Simulation summary

binary-encounter-Bethe (BEB) theory on Hartree-Fock orbitals with an ωB97M-V threshold run on gaseous Ru(C2H4)(CO)3, name: tricarbonyl(ethylene)ruthenium (remark: not checked against measurements; Hartree-Fock's electronic state may differ from DFT's) finished: total electron ionization cross section at 50 eV = 15.9 Å², total electron ionization cross section at 70 eV = 17.4 Å², total electron ionization cross section at 100 eV = 17.6 Å², total electron ionization cross section at 200 eV = 14.8 Å², total electron ionization cross section at 500 eV = 9.07 Å², total electron ionization cross section at 1000 eV = 5.60 Å²
RPBE//rev-vdW-DF2 run on dissociation of MoO(NH)(OH)* into MoO(OH)* and NH* on Mo/N-terminated β-Mo2N(001) finished: energy barrier for the surface reaction from the adsorbed initial state = 0.94 eV
r²SCAN+rVV10 run on clean Ru(0001), reaction [C4H9S]* + HfCpCl3 → Cl* + [C4H9S]Hf(C5H5)Cl2 (HfCpCl3 = trichloro(cyclopentadienyl)hafnium) at a full inhibitor layer of butanethiol (bound by BuSH → C4H9S* + ½ H2; 5.7 per nm²), supercell area of 1.57 nm² (remark: not checked against measurements; from a constrained structure, not a true saddle) finished: ETS relative to the separated reactants = 3.91 eV, ETS − EIS, with the adsorbed state as initial state (IS) = 4.36 eV
RPBE on rescaled r²SCAN geometries run on RhSi (Pnma), interstitial H, under 1 bar of H2, if no compound forms (remark: not checked against measurements) finished: log10 of the hydrogen solubility (atoms per host atom) at 100 °C = -14.0, log10 of the hydrogen solubility (atoms per host atom) at 400 °C = -9.3, log10 of the hydrogen solubility (atoms per host atom) at 800 °C = -7.1
r²SCAN+rVV10 run on hydroxylated m-ZrO2(-111) surface (4.5 bridging OH/nm²), H2O adsorbed on a full inhibitor layer of acetylacetone (enol) (bound by Hacac + OH* → C5H7O2* + H2O; 3.0 per nm²), supercell area of 1.33 nm² finished: difference in cell dipole moment, after minus before adsorption (positive if its positive end points outward) = 0.07 e Å, vibrational zero-point term in the adsorption energy = 0.13 eV, molar entropy of adsorption (harmonic) at 250 °C and 1 bar = -157 J/(mol K)
transition-state theory on RPBE//r²SCAN+rVV10 run on AlN(0001), with OH on three in four of the top Al atoms and H2O on the rest, etch step *Al + *OH + HF(g) → *Al-F + H2O(g) (HF turning OH into H2O), 1.00 nm² cell (remark: not checked against measurements; other bonds change too; the polar slab has an unscreened field; the surface is metastable, as it has a lower form) finished: log10 of the rate coefficient in s⁻¹ for crossing the activation barrier from the adsorbed state, 25 °C = -0.3, log10 of the rate coefficient in s⁻¹ for crossing the activation barrier from the adsorbed state, 250 °C = 5.0, log10 of the rate coefficient in s⁻¹ for crossing the activation barrier from the adsorbed state, 600 °C = 7.9
r²SCAN+rVV10 run on 1T-PtS2 monolayer, free-standing, with adjacent upper-face and lower-face S vacancies at minimum separation and one Li atom (remark: not checked against measurements; the empty opening is metastable) finished: ΔE‡ for passage through the sheet, relative to the landing site = 1.53 eV
HSE06 on r²SCAN geometries run on amorphous phase of In-Ga-Zn-O with 4:1:1 cation stoichiometry, O atom (of a hydroxyl; neighbours Ga at 2.00 Å (which has 6 O), In at 2.18 Å (6 O), In at 2.51 Å (6 O); H at 0.993 Å; 0.99 Å from the defect) at interstitial H (charge +1; as a hydroxyl; nearest metals Ga at 2.4 Å, In at 2.6 Å, In at 2.6 Å, In at 2.9 Å and Ga at 3.2 Å) (remark: such values missed their lab check; a learned potential made the glass) finished: ¹⁷O quadrupolar coupling constant C_Q = -4.65 MHz, electric-field-gradient (EFG) asymmetry η = 0.10
r2SCAN run on amorphous phase of In-Ga-Zn-O with 1:3:2 cation stoichiometry, O atom (bonded to 1 In and 3 Zn; 2.78 Å from the defect) at interstitial H (charge +1; as a hydroxyl; nearest metals Zn at 2.4 Å, Zn at 2.5 Å, Ga at 2.6 Å, Zn at 2.7 Å and In at 2.7 Å) (remark: such values missed their lab check; a learned potential made the glass) finished: ¹⁷O quadrupolar coupling constant C_Q = -1.18 MHz, electric-field-gradient (EFG) asymmetry η = 0.49
r²SCAN on HSE06 geometries run on Si2N2O (Cmc21), Zn on Si's site, charge -1, spin 1/2, about C1 symmetry, nucleus: Si with 1 O at 1.62 Å and 3 N at 1.71 to 1.73 Å, 1.73 Å from the atom with the most spin, the lower in isotropic coupling's size of 2 such (remark: the isotropic part lacks core polarization) finished: isotropic hyperfine interaction with the ²⁹Si nucleus = 26.3 MHz, ²⁹Si anisotropic hyperfine parameter b (with A∥ = a + 2b) = 0.29 MHz
rev-vdW-DF2 run on Ge(100)-(2×1), with one OH and one H on each dimer, and every OH on the same side of the row, band of the Hf-N stretch of N bonded to two C and Hf (mixed with the skeletal bend at CH2 bonded to C and N; the 3rd highest in wavenumber of 3 such; one mode per cell) at the reacting site after the step O-H* + Hf(NEtMe)4 → O-Hf(NEtMe)3* + HNEtMe, 1.3 nm² cell (remark: the product may have lower forms) finished: ⟨d⟩ of the stretching bonds = 2.095 angstrom
HSE06 run on 4H-SiC (P6_3mc, hexagonal), Ag interstitial, net magnetization 1 μB (q = 0), 0 μB (q = -1), metastable geometry for q = 0 (remark: one charge is never the lowest (negative U)) finished: configuration-coordinate difference ΔQ between the q = 0 and q = -1 equilibrium geometries = 0.97 amu^½ Å, maximum atomic displacement between charge states 0 and -1 = 0.09 angstrom
B2GP-PLYP-D3(BJ)//ωB97X-D3(BJ) run on dissociative electron capture by gaseous SiF2(OH) to form the SiF2⁻ anion and neutral OH (remark: not checked against measurements) finished: 0 K thermochemical limit for the reaction = 3.16 eV
r²SCAN+rVV10 run on free-standing (-111) slab of monoclinic (P21/c) Hf0.5Zr0.5O2 with 5 cation layers, hafnium and zirconium occupying alternate planes, 4 HF added to each face of the 44 Å² cell (remark: not checked against measurements; sensitive to the arrangement of H) finished: bond length averaged over cation layer 1 counting inward from the surface with the higher vacuum level E_vac = 2.133 angstrom, bond length averaged over cation layer 2 counting inward from the surface with the higher vacuum level E_vac = 2.133 angstrom, bond length averaged over cation layer 3 counting inward from the surface with the higher vacuum level E_vac = 2.133 angstrom, bond length averaged over cation layer 4 counting inward from the surface with the higher vacuum level E_vac = 2.132 angstrom, bond length averaged over cation layer 5 counting inward from the surface with the higher vacuum level E_vac = 2.132 angstrom
DD-PBE0 run on amorphous indium gallium zinc oxide (In:Ga:Zn = 1:1:2 in atomic ratio) with interstitial hydrogen, number of atoms: 162, sample index: 4 (remark: a learned potential made the glass; not checked against measurements) finished: thermodynamic transition level (+1/-1) below EC (most favorable site per charge state, only hydride configurations at q = -1) = -0.49 eV, depth of the thermodynamic transition level ε(+1/-1) below the CBM, using the most stable site for each charge = -0.04 eV
HSE06//r²SCAN+rVV10 run on initially bare Si0.5Ge0.5(100), with buckled dimers (p(2×2)), after adsorbing 6.5 F per nm², removal of one surface atom as GeF4(g), cell area 1.23 nm² (remark: not checked against measurements; a rebuilt layer, which a real surface needn't reach; an upper bound; one random arrangement of the alloy) finished: removal energy at the easiest site found, with any ligands taken from the surface = 5.82 eV